Calculated properties

aktashite (Cu6Hg3As4S12)
functional: DFT-HSE06
calculated least direct gap: 1.29 eV
density: 5.33 g/cm³
energy above competing phases: -7 meV/atom
experiment: density 5.5 g/cm³ (aktashite)

LiCuZrS3 (No. 63)
functional: DFT-HSE06
calculated least direct gap: 1.31 eV

rhombohedral BaTiO3 (R3m)
functional: DFT-HSE06
calculated least direct gap: 4.51 eV
density: 5.99 g/cm³
experiment: BaTiO3 (P4mm): smallest direct gap 3.05 eV (298 K, optical absorption); BaTiO3 (tetragonal, P4mm): density 6.01 g/cm³ (single crystal)

Ga2Sb2Te5 (No. 160)
functional: DFT-HSE06
calculated least direct gap: 0.71 eV

CsI2Cl (No. 62)
functional: r2SCAN+rVV10
calculated least direct gap: 2.32 eV

Ba2H3Cl (P-3m1)
functional: DFT-HSE06
calculated least direct gap: 3.50 eV

ordered LiMg0.5Hg0.5Sb (No. 122)
functional: optB86b-vdW
calculated least direct gap: 0.35 eV

CsLi2AcF6 (No. 225)
functional: DFT-HSE06
calculated least direct gap: 7.61 eV
calculated band gap with spin-orbit coupling: 7.33 eV

KZn(SO4)F (P63)
functional: DFT-r2SCAN
calculated least direct gap: 5.36 eV

Ca3AsCl3 (Pm-3m)
functional: r2SCANh
calculated least direct gap: 2.77 eV
density: 2.64 g/cm³

Mg2SiO4 (No. 122)
functional: DFT-HSE06
calculated least direct gap: 6.20 eV
density: 2.97 g/cm³
experiment: Mg2SiO4 (forsterite, Pnma): optical gap 7.5 eV (single crystal, onset of absorption, possibly excitonic, band gap may be higher, optical transmission), density 3.21 g/cm³ (given as specific gravity)

InMoO4 (No. 12)
functional: DFT-HSE06
calculated least direct gap: 2.01 eV